amorphous Al2O3 with 7.2 OH per nm², reaction [C2H5O]* + Ru(tmm)(CO)3 → [C2H5O]Ru(tmm)(CO)2* + CO (Ru(tmm)(CO)3 = tricarbonyl(trimethylenemethane)ruthenium) at a full inhibitor layer of ethanol (bound by EtOH + OH* → C2H5O* + H2O; 5.4 per nm²), 1.11 nm² cell, gas at 10 Pa
functional: transition-state theory on r²SCAN+rVV10
remark: not checked against measurements; one patch of a glass that a learned potential made; the slab has a lower form; with estimated vibrations
log10 of the net turnover frequency in s⁻¹ at 150 °C, neglecting competing reactions: -20.6
log10 of the net turnover frequency in s⁻¹ at 250 °C, neglecting competing reactions: -17.0
log10 of the net turnover frequency in s⁻¹ at 350 °C, neglecting competing reactions: -14.5

Si(100)-(2×1), with one H on each dimer atom, carrying the product of MoO2Br2 → MoOBr2(H)* + O* (with what it took from the surface in brackets), reaction MoHOBr2* + H2 → MoH2OBr* + HBr, surface cell area 1.18 nm², p = 10 Pa
functional: transition-state theory on optB88-vdW//r²SCAN+rVV10
remark: not checked against measurements
log10 of the net turnover frequency in s⁻¹ at 150 °C, neglecting competing reactions: -8.7
log10 of the net turnover frequency in s⁻¹ at 250 °C, neglecting competing reactions: -6.6
log10 of the net turnover frequency in s⁻¹ at 350 °C, neglecting competing reactions: -5.1
log10 of the net turnover frequency in s⁻¹ at 450 °C, neglecting competing reactions: -4.0